Y4P3Te (P6_3/mmc, #194) | DFT (r2SCAN) | stiffness coefficient c11: 152 GPa | stiffness coefficient c12: 45.7 GPa | stiffness coefficient c13: 53.2 GPa | stiffness coefficient c33: 143 GPa | stiffness coefficient c44: 68.4 GPa
HfTiMoCu (F-43m) | DFT (r2SCAN) | imaginary part of the dielectric constant due to interband transitions at 0.5 eV: 50 | imaginary part of the dielectric constant due to interband transitions at 0.75 eV: 71 | imaginary part of the dielectric constant due to interband transitions at 1 eV: 61 | imaginary part of the dielectric constant due to interband transitions at 1.25 eV: 37 | imaginary part of the dielectric constant due to interband transitions at 1.5 eV: 34 | imaginary part of the dielectric constant due to interband transitions at 2 eV: 24
AsCl5 (Pmmn, #59) | r2SCAN+rVV10 shifted to the HSE06 gap | n_a(589 nm): 1.88 | n_b(589 nm): 2.01 | index of refraction for c-polarized light (589 nm): 1.91
Cu4Zn3Al2 (P-3m1) | DFT (r2SCAN) | shear modulus μ: 49.8 GPa | elastic modulus: 133 GPa | Poisson's ratio: 0.33 | mass per unit volume: 7.28 g/cm³ | bulk modulus: 132 GPa | universal anisotropy index A^U: 8.5